Simulation summary

Calculations on the transition state of the gas-phase protolysis Rh(C2H4)2Cp + N2H4 → Rh(NH2NH)(C2H4)2 + CpH (reaction path with spin multiplicity 1) with ωB97X-D3(BJ) yield a Rh-C distance (breaking bond) of 2.42 Å, a Rh-C Mayer bond order (breaking bond) of 0.64, a H-N distance (breaking bond) of 1.54 Å, a H-N Mayer bond order (breaking bond) of 0.22, a Rh-N distance (forming bond) of 2.01 Å and a Rh-N Mayer bond order (forming bond) of 0.74.

With r²SCAN on r²SCAN+rVV10 geometries, we obtain for a vacuum-separated ZrO2 (112) slab containing 8 cation planes and constructed from the tetragonal structure (space group P42/nmc) (Miller indices refer to a 3.6 × 3.6 × 5.2 Å cell, 2×1 supercell, clean surfaces) (remark: not checked against measurements) an energy of the crystal that it was cut from relative to the bulk monoclinic (P21/c) phase of 79.8 meV per cation.

Calculations on the gas-phase dissociation AsH(tBu) → As(tBu) + H with CCSD(T)//ωB97X-D3(BJ) (remark: not checked against measurements) yield a bond dissociation energy at 0 K of 2.89 eV.

With r2SCAN meta-GGA, we obtain for As_Si–H_i in α-quartz SiO2 (charge 0, C1 symmetry, local vibrational mode: the 2nd highest of 4, in a phonon gap) a share of the mode's kinetic energy (on an O 0.97 Å from the defect's H) of 0.33, a share of the mode's kinetic energy (on a nearby Si) of 0.30, a share of the mode's kinetic energy (on the defect's H) of 0.26 and an angle of the motion from the c axis (for the defect's H) of 66 degrees.

Calculations on an ordered monolayer of the alkene C13H27N (Si-H* + R-CH=CH2 → Si-CH2CH2R*, R = 11-aminoundecyl) on (2×1) phase of H on Si(100) with all dimers doubly occupied (one H per dimer atom) (molecules packed at 3.38 per nm², 2 to a cell) with BEEF-vdW on rev-vdW-DF2 geometries (remark: this kind of calculation missed its lab check; such changes were mostly too negative) yield a change in work function on coating (the step in the vacuum level, with no band bending) of -1.37 eV.

Calculations on TiSi2 (No. 70) (C54, lattice parameters b < a < c, pure shear stress on (011) in the [01-1] direction) with r2SCAN meta-GGA (remark: not checked against measurements; approximate; only a few wavevectors were tested) yield a true stress at the first instability (by a soft phonon) of 20.8 GPa and an engineering shear strain at the first instability of 19.0 %.

With r²SCAN+rVV10, we obtain for wz-BeO (under no external stress) (remark: not checked against measurements) a longitudinal sound speed along c at open circuit of 12.91 km/s.

Calculations on Ta(CH3)3Cl2/SiCl4/H2 thermal ALD of TaSi2 (dosed in that order) on Si-terminated TaSi2(10-12) (doses: 10 Pa for 2 s then 100 Pa for 10 s then 100 Pa for 10 s, with 5 s purges) with a mean-field microkinetic model on RPBE//rev-vdW-DF2 (worse than guessing on published processes) (remark: this model missed its lab check; the model has no sink for the precursor's carbon, so any that stays limits growth; saturation is unsure, as dense layers rebuild the surface; no growth of TaSi2; that may be false, as this functional puts deposition too far uphill) yield a net Si growth per cycle (100 °C) of 0.00 atoms/nm², a net Ta growth per cycle (100 °C) of 0.00 atoms/nm², a net Si growth per cycle (200 °C) of 0.00 atoms/nm², a net Ta growth per cycle (200 °C) of 0.00 atoms/nm², a net Si growth per cycle (300 °C) of 0.00 atoms/nm² and a net Ta growth per cycle (300 °C) of 0.00 atoms/nm².

With r2SCAN meta-GGA, we obtain for Pca2₁ HfO2 with 6.25% Cr on cation sites, compensated by vacancies on 1.56% of O sites (stress-free, one Hf30Cr2O63 SQS, monodomain, 1 = long axis, 3 = polarization direction with fluorite as the nonpolar reference) (remark: not checked against measurements) an elastic constant C11 of 351 GPa, an elastic constant C22 of 399 GPa, an elastic constant C33 of 383 GPa, an elastic constant C23 of 129 GPa, an elastic constant C13 of 101 GPa and an elastic constant C12 of 138 GPa.

With scalar-relativistic r²SCAN, we obtain for a two-atom system of uncharged Ar and Se in free space (lowest electronic state found, relative to the separated-atom limit) (remark: not checked against measurements) an interaction energy (0.5 Å apart) of 1184.2 eV, an interaction energy (0.6 Å apart) of 655.5 eV, an interaction energy (0.7 Å apart) of 397.9 eV, an interaction energy (0.8 Å apart) of 258.7 eV, an interaction energy (0.9 Å apart) of 172.2 eV and an interaction energy (1 Å apart) of 114.9 eV.

With HSE06 on r²SCAN geometries, we obtain for an O atom (bonded to 2 In, 1 Ga and 1 Zn; 3.85 Å from the defect) at interstitial H (charge -1; as a hydroxyl; nearest metals Ga at 2.4 Å, In at 2.5 Å, Ga at 2.8 Å, Ga at 2.9 Å and In at 3.0 Å) in a-InGaZnO (In:Ga:Zn = 1:2:1) (remark: such values missed their lab check; a learned potential made the glass; it may ionize in a larger cell; metals trap two of the electrons, and in HSE06 such forms are almost never as stable as charge +1; includes a lasting rearrangement of the glass) a quadrupole coupling C_Q of ¹⁷O of -2.03 MHz.

With LAK on r²SCAN geometries, we obtain for a Zn atom (neighbours O at 1.92, 1.98 and 2.06 Å; H at 1.74 Å; nearest metal Zn at 2.74 Å; 1.74 Å from the defect) at interstitial H (charge -1; as H on metal; nearest metals Zn at 1.7 Å, In at 2.3 Å, In at 2.4 Å, In at 2.5 Å and In at 3.0 Å) in amorphous In-Ga-Zn oxide (In:Ga:Zn = 4:1:1) (remark: such values missed their lab check; a learned potential made the glass; usually not the lowest form at this charge; includes a lasting rearrangement of the glass; the sign means little, as η is near 1) a quadrupole coupling C_Q of ⁶⁷Zn of 24.1 MHz and a field-gradient asymmetry η of 0.87.

With HSE06 on r²SCAN geometries, we obtain for a Zn atom (bonded to 4 O; 3.35 Å from the defect) at an O vacancy (charge 0; the missing O was bonded to 2 In and 1 Zn; nearest metals In at 1.8 Å, In at 1.9 Å, Zn at 2.0 Å, Ga at 3.0 Å and Zn at 3.4 Å) in InGaZnO4 (amorphous, quench rate = 3 K/ps) (remark: such values missed their lab check; a learned potential made the glass) a quadrupole coupling C_Q of ⁶⁷Zn of 28.7 MHz.

Calculations on (2,4-dimethylpentadienyl)(ethylcyclopentadienyl)ruthenium adsorbed on amorphous Si3N4 with 4.3 NH2 and 4.3 NH per nm² (coverage 0.86 per nm², intact) with rev-vdW-DF2//r²SCAN+rVV10 (remark: not checked against measurements; one small patch, and a learned potential made the glass; the surface is metastable, as it has a lower form) yield an adsorption energy (negative if bound) of -0.84 eV.

Calculations on SiH2(NEt2)2 adsorbed on a free sheet of graphene (molecular adsorbate, areal density 0.77 nm⁻²) with rev-vdW-DF2//r²SCAN+rVV10 (remark: not checked against measurements) yield an adsorption energy (negative if bound) of -0.63 eV.

With r2SCAN meta-GGA, we obtain for P on Si's site with added H near the interface of SiO2 on Si(001) (3.7 Å into the Si from interface 1) (remark: one site in one model; shallow levels aren't counted; its depth differs with its charge) a stable charge with the Fermi level at the VBM of Si of 1 e and a stable charge with the Fermi level at the CBM of Si of 0.00 e.